Computed values

Within r2SCAN meta-GGA, rhombohedral Fe$_{2}$Ni$_{3}$Si (space group R$\bar{3}$m, No. 166) is found to have a net magnetic moment μ of 1.24 μB/atom.
Within DFT (PBEsol), Pb2AgTlF6 (space group P3m1) is found to have a ΔH$_{f}$ of -1.86 eV per atom.